First-principles data

NaK$_2$RbI$_4$ in P2/m, #10 | rev-vdW-DF2 | hole mass (harmonic mean over directions) 0.906 m_e
RuIr in Pmma, #51 | r²SCAN | longitudinal speed of sound in a polycrystal 5.812 km/s | transverse speed of sound in a polycrystal 3.136 km/s | elastic Debye temperature 433.2 K
Zr$_2$Lu$_2$O$_7$ in C2/m, #12 | DD-RSH-CAM | computed smallest direct gap 7.524 eV
AgZnGaS3 in Cm | rev-vdW-DF2 | volume 21.0 Å³ per atom
MgBi2O4 in C2/m | r²SCAN | mean distance from Bi to its 3 nearest neighbours 2.180 Å
NbTiSr$_2$O$_6$ in I4/m, #87 | HSE (remark: doubtful: it includes the strain energy of another functional's geometry) | formation energy -3.09 eV per atom
WV2Si6 in C222 | r²SCAN | formation energy -0.39 eV per atom
InTa$_3$ in P4/mmm, #123, +0.8% uniaxial strain along [001] | HSE | computed band gap 0.00 eV